Simulation summary

With r2SCAN, we obtain for Sr₂P₆O₁₇ [P2₁, monoclinic] an electron density-of-states effective mass of 0.52 m_0, a NC (300 K) of 9.5e+18 cm^-3, a CB1–CB2 separation of 0.74 eV, an effective mass (holes) of 29 m_0, a hole DOS effective mass of 19 m_0 and a hole effective density of states (Nv) at 300 K of 2.1e+21 cm^-3.
Calculations on C₆H₁₄N₈O₄ [P2₁/c, monoclinic] with r²SCAN+rVV10 yield an electron density-of-states effective mass of 7.5 m_0, a NC (300 K) of 5.1e+20 cm^-3, a CB1–CB2 separation of 0.00 eV, an effective mass (holes) of 4.9 m_0, a hole DOS effective mass of 8.1 m_0 and a hole effective density of states (Nv) at 300 K of 5.7e+20 cm^-3.
With r²SCAN+rVV10, we obtain for As2Se3 [Pnma] an electron density-of-states effective mass of 1.3 m_0, a NC (300 K) of 3.5e+19 cm^-3, a CB1–CB2 separation of 0.00 eV, an effective mass (holes) of 1.7 m_0, a hole DOS effective mass of 5.4 m_0 and a hole effective density of states (Nv) at 300 K of 3.2e+20 cm^-3.
With r2SCAN, we obtain for KH3P2O6 [P21/c] an electron density-of-states effective mass of 2.3 m_0, a NC (300 K) of 8.6e+19 cm^-3, a CB1–CB2 separation of 0.03 eV, an effective mass (holes) of 24 m_0, a hole DOS effective mass of 21 m_0 and a hole effective density of states (Nv) at 300 K of 2.4e+21 cm^-3.